DFT results

| Crystal | Space group | System | Method | Remark | Formation energy (EF = Eg/2) [eV] |
|---|---|---|---|---|---|
| skippenite (Bi2TeSe2) | R-3m | interstitial Se, in the growth that favours it most | r2SCAN+rVV10 with HSE06 band edges | further charges may be stable | 1.51 |
| Pt2SnS6 | C2/m | S_i center, under the most favorable growth conditions for the defect | r2SCAN+rVV10 with HSE06 band edges | further charges may be stable | 1.26 |